Within r2SCAN meta-GGA, FeB-type titanium monoboride is found to have a density of electronic states g(E) within roughly 0.2 eV on either side of the Fermi level of 0.449 states/eV per atom.
Within DFT-LDA, MnSe [P63/mmc] (on the lattice of NiSe) is found to have a density of electronic states g(E) within roughly 0.2 eV on either side of the Fermi level of 1.239 states/eV per atom, a ⟨vF⟩ of 2.197 10⁵ m/s, a spin polarisation of the electronic states near the Fermi level of -31.53 % and a highest spin moment of any atom of 1.699 μ_B.
VSnAs2Cl2 [P2/m] (at 0.5 GPa) was studied in r2SCAN+rVV10, where its density of electronic states g(E) within roughly 0.2 eV on either side of the Fermi level equals 0.515 states/eV per atom, its spin polarisation of the electronic states near the Fermi level equals 37.62 % and its highest spin moment of any atom equals 1.378 μ_B.
rock-salt ZrN [Fm-3m] was studied in DFT-LDA, where its density of electronic states g(E) within roughly 0.2 eV on either side of the Fermi level equals 0.314 states/eV per atom and its ⟨vF⟩ equals 10.72 10⁵ m/s.